Computed values

VO2 in Cmcm | hybrid DFT (HSE06) | total magnetic moment per atom: 0.00 μ_B/atom
AgAu(OH)2 in C2, #5 | r2SCAN+rVV10 | E_f: -0.50 eV atom⁻¹
Pb2MgIrO6 in C2/m, #12 | DFT (r2SCAN) (remark: with spin-orbit coupling) | ΔE vs. competing phases: 58 meV/atom
infinite-layer NdNiO2 | DFT (PBEsol) | modulus of rigidity (G): 84 GPa | Young's modulus E: 216 GPa
Fe2BiO in I4_1/amd, #141 | DFT (r2SCAN) | largest atomic magnetic moment: 2.88 μ_B | volume magnetization μ0M: 0.00 T | magnitude of the spin polarization at the Fermi level: 0.00 % | energy gain of the FM state over the most stable alternative spin configuration: -88 meV per magnetic atom
MoTe3 in P-1, #2, spin polarisation off | r2SCAN+rVV10 | ρ_calc: 6.92 g/cm3 | cohesive energy: 3.59 eV atom⁻¹ | total DOS at the Fermi energy: 0.22 per eV per atom
NiZrWN4 in Pnma | DFT (r2SCAN) | ρ_calc: 7.48 g/cm3 | cohesive energy: 6.06 eV atom⁻¹
SiTeS in I2_12_12_1, #24 | hybrid DFT (HSE06) | calculated smallest direct band-gap energy Eg,dir: 1.82 eV
RhVO4 in P-1, #2 | DFT (r2SCAN) | modulus of rigidity (G): 97.3 GPa | Young's modulus E: 252 GPa
SrMgIn2O5 in P2_1, #4 | DFT (r2SCAN) | ρ_calc: 6.14 g/cm3 | ΔE vs. competing phases: 71 meV/atom | cohesive energy: 4.83 eV atom⁻¹
RbVP2O7 in P2_1/c, #14 | r2SCAN+U (remark: the magnetic order is undecided) | largest atomic magnetic moment: 1.54 μ_B | volume magnetization μ0M: 0.15 T
Ti2Ni3Bi3 in Fddd | r2SCAN+rVV10 | ρ_calc: 9.67 g/cm3 | ΔE vs. competing phases: 83 meV/atom | cohesive energy: 4.25 eV atom⁻¹ | total DOS at the Fermi energy: 0.67 per eV per atom
Li4Pt9H27 in P6/mmm, #191 | DFT (r2SCAN) | ρ_calc: 7.48 g/cm3 | ΔE vs. competing phases: 42 meV/atom | cohesive energy: 3.17 eV atom⁻¹ | total DOS at the Fermi energy: 0.13 per eV per atom
LuFeBC in Pm, #6 | DFT (r2SCAN) | largest atomic magnetic moment: 1.98 μ_B | volume magnetization μ0M: 0.48 T | magnitude of the spin polarization at the Fermi level: 70 % | energy gain of the FM state over the most stable alternative spin configuration: 7.2 meV per magnetic atom
SrLaAlO4 in I4mm, no spin | DFT (r2SCAN) | E_f: -3.44 eV atom⁻¹
HgTa4O11 in Ima2, #46 | r2SCANh | calculated smallest direct band-gap energy Eg,dir: 4.45 eV | bandgap calculated with spin–orbit coupling (SOC): 4.37 eV | ρ_calc: 9.21 g/cm3 | ΔE vs. competing phases: 8 meV/atom